{"formula": "Si(CN2)2", "sg": "Pn-3m, cubic", "xc": "r2SCAN (on a learned potential's structures, which DFT didn't relax again where its forces were small, with any size correction from that potential's own relaxations)", "remark": "here with no correction for the supercell's size", "migration energy E_m of Cu_i along the easiest route [eV]": 0.603}
{"formula": "Ti8O13", "sg": "R-3", "xc": "r2SCAN (on a learned potential's structures, which DFT didn't relax again where its forces were small, with any size correction from that potential's own relaxations)", "migration energy E_m of Cu_i along the easiest route [eV]": 0.715}
{"formula": "LaCO", "sg": "C2/m", "xc": "r2SCAN+rVV10 (on a learned potential's structures, which DFT didn't relax again where its forces were small, with any size correction from that potential's own relaxations)", "remark": "here with no correction for the supercell's size", "migration energy E_m of Cu_i along the easiest route [eV]": 1.534}
{"formula": "silver vanadium oxide (AgV3O8)", "sg": "P2_1/m, monoclinic", "xc": "r2SCAN (on a learned potential's structures, which DFT didn't relax again where its forces were small, with any size correction from that potential's own relaxations)", "remark": "here with no correction for the supercell's size", "migration energy E_m of Cu_i along the easiest route [eV]": 0.094}
{"formula": "MgFeSiO4 olivine", "case": "ion: Cu, by: interstitial, directions: 1", "xc": "r2SCAN+U (on a learned potential's structures, which DFT didn't relax again where its forces were small, with any size correction from that potential's own relaxations)", "migration energy E_m of Cu_i along the easiest route [eV]": 1.703}
{"formula": "barium lutetium zinc oxide (BaLu2ZnO5)", "sg": "Pnma, orthorhombic", "case": "ion: Cu, by: interstitial, directions: 1", "xc": "r2SCAN (on a learned potential's structures, which DFT didn't relax again where its forces were small, with any size correction from that potential's own relaxations)", "migration energy E_m of Cu_i along the easiest route [eV]": 0.451}
{"formula": "rutile GeO2", "sg": "P4_2/mnm, tetragonal", "xc": "r2SCAN (on a learned potential's structures, which DFT didn't relax again where its forces were small, with any size correction from that potential's own relaxations)", "migration energy E_m of Cu_i along the easiest route [eV]": 0.073}
{"formula": "9R perovskite BaSiO3", "xc": "r2SCAN (on a learned potential's structures, which DFT didn't relax again where its forces were small, with any size correction from that potential's own relaxations)", "migration energy E_m of Cu_i along the easiest route [eV]": 1.64}
{"formula": "corundum-type Ga2O3", "case": "ion: Cu, by: interstitial, directions: 1", "xc": "r2SCAN+U (on a learned potential's structures, which DFT didn't relax again where its forces were small, with any size correction from that potential's own relaxations)", "migration energy E_m of Cu_i along the easiest route [eV]": 1.256}
{"formula": "tetragonal double perovskite Ba2HoTaO6", "xc": "r2SCAN (on a learned potential's structures, which DFT didn't relax again where its forces were small, with any size correction from that potential's own relaxations)", "remark": "here with no correction for the supercell's size", "migration energy E_m of Cu_i along the easiest route [eV]": 1.284}
{"formula": "strontium gadolinium oxide (SrGd2O4)", "sg": "Pnma, orthorhombic", "xc": "r2SCAN (on a learned potential's structures, which DFT didn't relax again where its forces were small, with any size correction from that potential's own relaxations)", "migration energy E_m of Cu_i along the easiest route [eV]": 1.009}
{"formula": "calcium iron oxide (CaFe3O5)", "sg": "Cmcm, orthorhombic", "xc": "r2SCAN (on a learned potential's structures, which DFT didn't relax again where its forces were small, with any size correction from that potential's own relaxations)", "migration energy E_m of Cu_i along the easiest route [eV]": 1.559}